Calculated properties

According to revPBE, a (0001)-oriented hcp Tc surface (17.6-Å-thick slab) has a work function of 4.6 eV. In experiments on Tc (P63/mmc), the work function is 4.88 eV (polycrystal).

At the WC level, a (10-10)-oriented trigonal Hf<sub>2</sub>ZrC<sub>3</sub> surface (space group P-3m1) (5.7-Å-thick slab) shows a work function of 3.8 eV.

According to PBEsol, a nanosheet of TaS<sub>2</sub> has a work function of 5.1 eV.

At the optB88-vdW level, the (0001) surface of Rh3Si2 (space group P-3m1) (20.2 Å film) shows a work function of 5.0 eV.

At the PBEsol level, a (10-10)-oriented ε-TaN surface (space group P-62m) (12.0-Å-thick slab) shows a work function of 4.4 eV. Measurements on TaN (phase not stated) find a work function of 4.3 eV (film, approximate, gate metal).

According to PBEsol, a thin film exposing the (10-10) face of WN (thickness ≈ 8 Å, Ga substituted for the outermost W) (remark: doubtful) has a work function of 5.9 eV.

According to LDA, neutral v<sub>Br</sub> (site 3 of 3) in a sheet of Bi<sub>2</sub>In<sub>2</sub>As<sub>3</sub>Br<sub>3</sub> (periodic cell with 20 atoms) (remark: doubtful) has a work function of 4.9 eV.

At the PBE level, a (100)-oriented tetragonal CaAg<sub>2</sub>P<sub>2</sub> surface (space group I4/mmm) (6.3-Å-thick slab) shows a work function of 3.9 eV.

At the PBEsol level, a (001)-oriented orthorhombic MgCuAl<sub>2</sub> surface (space group Cmcm) (3.5-Å-thick slab) shows a work function of 4.1 eV.

At the r²SCAN level, a thin film exposing the (11-20) face of NiAs (thickness ≈ 7 Å, Co substituted for the outermost Ni) shows a work function of 5.1 eV.

According to PBE, a (110)-oriented monoclinic CoGe surface (7.1-Å-thick slab) has a work function of 4.7 eV.

According to revPBE, a (11-20)-oriented rhombohedral Pb<sub>2</sub>SSe surface (space group R-3m) (6.4-Å-thick slab) has a work function of 4.2 eV.

According to HSE06, a nanosheet of monoclinic CrPt<sub>3</sub>Se<sub>8</sub> (space group P2/m) (number of layers: 2) (remark: doubtful: this k-mesh is coarse for a metal) has a work function of 5.8 eV.

At the PBE+D3(BJ) level, a thin film exposing the (001) face of Sr<sub>2</sub>AuC (thickness ≈ 10 Å, Hg substituted for the outermost Au) shows a work function of 2.8 eV.

According to PBE, a (11-20)-oriented rhombohedral HfNbCN surface (space group R3m) (6.3-Å-thick slab) has a work function of 3.6 eV.

According to r²SCAN, the (010) surface of Mg3ZnIn2 (space group P-62m) (5.0 Å film) has a work function of 4.1 eV.